First-principles data

* trigonal Ni2PdIn2 (P3m1, trigonal): DFT-r2SCAN theoretical Eg 0.00 eV
* rhombohedral LiGe2 (R-3m, rhombohedral): rSCAN theoretical Eg 0.00 eV
* orthorhombic ordered Mo0.75W0.25Te2 (Imm2, orthorhombic): r2SCANh theoretical Eg 1.33 eV
* Zr8Cu2FeNi (P422), +3.6% shear strain between [001] and [110]: DFT-HSE06 theoretical Eg 0.00 eV
* cubic Sr2ReCdO6 (Fm-3m, cubic): r2SCAN+D3(BJ) theoretical Eg 0.00 eV
* rhombohedral RbIBr2 (R-3m, rhombohedral), uniaxial ε_[0001] = +2.4%, ε⊥ = 0: DFT-HSE06 theoretical Eg 3.01 eV
* triclinic C4H24Cl2N8NiO8Se4 (P-1, triclinic): revPBE0 theoretical Eg 4.94 eV
* MoTlOF2 (Imma), C2/m order: HSEsol theoretical Eg 0.00 eV
* hexagonal AsSeF (P6_3mc, hexagonal): DFT-HSE06 theoretical Eg 2.50 eV
* monoclinic YScTl2Te4 (P2/m, monoclinic): B3LYP theoretical Eg 1.28 eV
* tetragonal Ag2MnSiS4 (I-42m, tetragonal), ↑↑↓: B3LYP theoretical Eg 2.79 eV
* ZnS (P63mc): DFT-r2SCAN theoretical Eg 2.73 eV; vs experiment: ZnS (zincblende, F-43m): band gap 3.54 eV (300 K, direct)